- ordered Ta1.25Nb0.75N3 (Pm, monoclinic): PBEsol (remark: doubtful: the cells may differ in a second way, such as a distortion that only some of them made, so their differences needn't come from the stated change) mean density of states in a window of roughly ±0.4 eV centred on EF 0.260 states/eV per atom, excess enthalpy over a mechanical mixture of Pnma Ta2N3 and Pnma Nb2N3 -3.584 meV atom⁻¹
- Ge7Si3 (I-4m2): HSE06 calculated maximum gap around the Fermi energy 0.924 eV, calculated energy gap between occupied and unoccupied states 0.924 eV
- TaTiMoPt (I4/mmm): HSE06 mean density of states in a window of roughly ±0.4 eV centred on EF 0.503 states/eV per atom, excess enthalpy over a mechanical mixture of P4/mmm Ti2MoPt and P4/mmm Ta2MoPt -26.71 meV atom⁻¹
- Hf2Zr2FeNiAs2 (Pm): BEEF-vdW mean density of states in a window of roughly ±0.4 eV centred on EF 0.764 states/eV per atom
- V2SnO6(11-20) (P-31m, trigonal), t_film = 7.3 Å: HSE06 (remark: doubtful: a missing or small moment may come from starting with too little spin, or none) net spin moment 0.0 μB per atom
- In5GaSe3S3 (Cm): r2SCAN+D3(BJ) cell volume per atom 27 Å3/atom
- Mg4Ag5AuInHg (P2/m): GAM calculated band gap 0.0 eV
- MnGaGe (P4/nmm), Rh substituting for Mn, 1 in 8: PET-OMat-S (machine-learned potential) energy of substitution -0.6 eV
- MnBiO4, thin (110)-oriented layer, ≈8-Å-thick layer with the outermost O substituted by S, indices in the ordered crystal's lattice basis: r2SCAN mean density of states in a window of roughly ±0.2 eV centred on EF 0.200 states/eV per atom, spin polarisation near the Fermi level 100 %, maximum site-projected spin moment 2.468 Bohr magnetons
- Fe7Co (P-6m2, hexagonal): r2SCAN ΔHf 0.6 eV per atom
- Ca4La (R-3m, rhombohedral), neutral calcium monovacancy (next to 12 Ca), calcium-rich, 35 atoms/cell: PET-OMat-S (machine-learned potential) E_form 0.9 eV
- Sr2Ni3 (P-3m1, trigonal): HSE06 (remark: doubtful: it includes the strain energy of another functional's geometry) ΔHf 0.0 eV per atom